First-principles data

1. bare ruthenium(0001), reaction [C6H17N2Si]* + Ti(NMe2)4 → NMe2* + [C6H17N2Si]Ti(NMe2)3* (Ti(NMe2)4 = tetrakis(dimethylamido)titanium) at a full inhibitor layer of bis(dimethylamino)dimethylsilane (bound by SiMe2(NMe2)2 → SiC6H17N2* + ½ H2; 1.9 per nm²), A = 1.57 nm², P = 10 Pa: transition-state theory on r2SCAN+rVV10 (remark: not checked against measurements; from a constrained structure, not a true saddle; with estimated vibrations) log10 of the prefactor of the reaction from the adsorbed state in s⁻¹ at 250 °C 8.1, decadic logarithm of the rate coefficient in s⁻¹ for reaction out of the adsorbed state at 250 °C -19.1